DFT results

crystal; case; functional; remark; result
N vacancy close to the Si₃N₄/Al₀.₂₅Ga₀.₇₅N interface for the two polar orientations of Al₀.₂₅Ga₀.₇₅N; within Al₀.₂₅Ga₀.₇₅N at 3.9 Å from interface 1, formed by Si₃N₄ and the metal-polar (0001) surface of Al₀.₂₅Ga₀.₇₅N; hybrid DFT (HSE06); "one site in one model; this method missed its lab check"; "Fermi level position above the Al₀.₂₅Ga₀.₇₅N VBM where the stable charge state changes between +3 and +1 0.64 eV; Fermi level position above the Al₀.₂₅Ga₀.₇₅N VBM where the stable charge state changes between +1 and 0 3.02 eV; Fermi level position above the Al₀.₂₅Ga₀.₇₅N VBM where the stable charge state changes between 0 and -1 3.28 eV"
4H-SiC(0001) with a single hydrogen atom chemisorbed on each first-layer Si atom; "etch step (*C)2Si(OH)2 + H2O(g) + H2O(g) → (*C)Si(OH)3 + *CH + H2O(g) (H2O breaking the Si-C back bond, with a second H2O as the proton's relay; once the site has reacted with 1 H2O), 0.98 nm² supercell"; HSE06-D3(BJ)//r2SCAN+rVV10; "r2SCAN+rVV10 missed its lab check on barriers; a higher saddle may lie on the way; on the hexagonally stacked one of this polytype's two terraces"; "E_act (adsorbed reactants → TS) 2.87 eV; TS energy relative to isolated reactants 1.90 eV; activation energy of the reverse reaction starting from the adsorbed products 2.80 eV"
the gas-phase dissociation PH2(hmds)⁺ → PH(hmds) + H⁺; hmds: bis(trimethylsilyl)amido; ωB97M-V//ωB97X-D3(BJ); not checked against measurements; dissociation energy at 0 K 9.08 eV
SiO2 on 4H-SiC(1-100); "O atom (bonded to 2 Si at 1.64 to 1.75 Å with an angle of 106°; 3.0 Å from the defect's centre; 2.1 Å into the amorphous SiO2 from the interface) at interstitial H (charge -1; 1.2 Å into the amorphous SiO2 from the interface) in a stack"; PBEsol ΔSCF on HSE06 geometries; "atoms' shifts narrowly missed their lab check; one small model of the interface; its carriers may lie in a trap of the stack's own; atoms move off their sites; the H stays a proton, with its electrons on the stack's own atoms"; "O 1s core-level shift relative to the same atom in the defect-free structure -1.80 eV; O 1s core-level shift in the initial-state approximation, with respect to the same atom in the absence of the defect -2.07 eV; O 1s chemical shift due to final-state effects, relative to the same atom in the defect-free system 0.27 eV"
*HfI₄ + *H → *HfI₃ + *HI over Si-terminated HfSi(210) (cell axes b < c < a); -; optB88-vdW//rev-vdW-DF2; the same calculation in rev-vdW-DF2 missed its lab check; ΔE‡ from the separately adsorbed reactants 1.99 eV
AlN; Be_Al–Hᵢ pair, charge 0, C3v symmetry, atom: the defect's H, with 1 N as neighbours; DFT (r2SCAN); -; "highest single-atom vibrational wavenumber with all other atoms frozen 3436 cm-1; Einstein wavenumber along the intermediate principal axis (all other atoms fixed) 670 cm-1; single-atom vibrational frequency in the softest direction with all other atoms frozen 628 cm-1"
amorphous In-Ga oxide (In:Ga = 1:5); "O vacancy holding one H (charge 0; as H on metal; the missing O was bonded to 3 Ga; nearest metals Ga at 1.8 Å, Ga at 2.1 Å, Ga at 2.1 Å, In at 3.2 Å and Ga at 3.4 Å)"; hybrid DFT (HSE06); "not checked against measurements; a learned potential made the glass; it may ionize in a larger cell"; energy measured from the midpoint of the two neighbouring charge states' energies (never thermodynamically stable if positive) 0.84 eV
gas-phase abstraction Ru(PhEt)(chd) + F → Ru(cyclo[CH2CHCHCHCHCH])(PhEt) + HF; PhEt: ethylbenzene, chd: 1,3-cyclohexadiene; ωB97M-V//ωB97X-D3(BJ); this method missed its lab check on transition metals' reaction enthalpies; "ΔHr(T = 298 K) -205.8 kJ mol⁻¹; reaction free energy ΔG at 100 °C and 1 bar -216.2 kJ mol⁻¹; reaction free energy ΔG at 200 °C and 1 bar -219.1 kJ mol⁻¹; reaction free energy ΔG at 300 °C and 1 bar -222.1 kJ mol⁻¹; reaction free energy ΔG at 400 °C and 1 bar -225.1 kJ mol⁻¹"